Computed values

Crystal, Space group, Method, "Resistivity of a square wire of width 8 nm at 300 K, including spin-orbit coupling [uOhm cm]"
Ga₂HfZn, P4/mmm, GGA-PBEsol, 24.9
B₅BeHf₃, P6̄2m, GGA-PBEsol, 22.3
O₂Re, Pbcn, GGA-PBEsol, 40.1
Be₄PdPt, F222, GGA-PBEsol, 27.2